First-principles data

| Crystal | Symmetry | System | Theory | Result |
|---|---|---|---|---|
| La1 Pd1 Si1 | I4_1md | Gd_La, 25% Gd | DFT-HSE06 | density of states within about 0.4 eV of the Fermi level 0.482 states/eV per atom; spin polarisation near the Fermi level 2.36 %; net spin moment of the cell 7.205 μB; largest spin moment on one atom 7.138 μB |
| B4 Ga1 P5 | R3m | Al_Ga, 1 in 4 | DFT-HSE06 | density of states within about 0.4 eV of the Fermi level 0.036 states/eV per atom |